Task: estimate the r²SCAN result for cubic GaCoMn2 (F-43m, cubic) (+2.4% equibiaxial strain in (001)).
Answer: density of states within about 0.2 eV of the Fermi energy 0.286 states/eV per atom, average Fermi velocity 5.944 10⁵ m/s, spin polarization around the Fermi energy 51.31 %, maximum site-projected spin moment 3.679 μ_B, strain energy Es 3.698 meV/atom and ⟨σ∥⟩ (tension positive) 2.076 GPa

Task: estimate the r²SCAN result for TiRhPtAu (Pmmm) (remark: doubtful: the average over energy may be far from the value at the Fermi level itself, and can even change the other way).
Answer: density of states within about 0.2 eV of the Fermi energy 0.343 states/eV per atom